crystal; symmetry; method; result
monoclinic In2AlGaS4; C2; GGA-PBEsol; "density 3.657 g/cm^3; mean NN distance 2.435 angstrom; lattice parameter a 10.72 angstrom; b-axis lattice constant 5.864 angstrom; cell length c 7.071 angstrom; β (conventional cell) 111.8 degrees"
Ra2YAsO6; Fm-3m; GGA-PBEsol; "density 8.396 g/cm^3; mean NN distance 2.127 angstrom; lattice parameter a 8.258 angstrom; As-site bond length averaged over the 6 nearest neighbours 1.882 angstrom"
tetragonal Ba2LaTaO6; I4/m; HSE; "density 7.127 g/cm^3; mean NN distance 2.190 angstrom; lattice parameter a 6.069 angstrom; cell length c 8.734 angstrom; La-site bond length averaged over the 6 nearest neighbours 2.380 angstrom"
orthorhombic YNaSTe; Cmmm; r²SCAN; "density 4.258 g/cm^3; mean NN distance 2.856 angstrom; lattice parameter a 9.173 angstrom; b-axis lattice constant 10.99 angstrom; cell length c 4.203 angstrom; average nearest-neighbor distance around Te (CN = 7) 3.143 angstrom"